First-principles data

Crystal & Case & Functional & Remark & Result \\
\hline
the aqueous cleavage of the W-O bond of WO2(OH)-OWO2OH (a cluster model of WO3) by F⁻ & 4 further explicit waters, etchant at 1 mol/L, a path on which the metal first binds the new group & ωB97M-V/SMD//B3LYP-D4 & this method missed its lab check; the metal has fewer neighbors than in many solids, so may react far more easily than its film; the metal may hold too few waters; ωB97M-V's barriers on metals are below measured ones; forms with a further bridge, which can be much lower, were left out & gas-phase electronic contribution to the activation free energy at 25 °C 35.0 kJ mol⁻¹; implicit solvation contribution to the free energy barrier at 25 °C 24.1 kJ mol⁻¹; ΔZPE‡ at 25 °C -12.6 kJ mol⁻¹; thermal enthalpy contribution to ΔG‡ at 25 °C 0.7 kJ mol⁻¹; entropic contribution (−TΔS‡) to the Gibbs free energy of activation at 25 °C -4.8 kJ mol⁻¹ \\
an N vacancy near the interface of Si3N4 on GaN(1-100) & 4.1 Å into the amorphous Si3N4 from interface 2, at a site bonded to 3 Si & DFT-HSE06 & one site in one model & spin-only total magnetic moment of the supercell, charge state -1 0.00 Bohr magnetons; shortest Si-Si distance across the vacancy in charge state -1 2.40 Å \\